orthorhombic MgAuAg3 intermetallic in Cmcm, (001) surface plane, d_slab = 8.1 Å by EAM (force field) -> surface energy 0.84 J/m2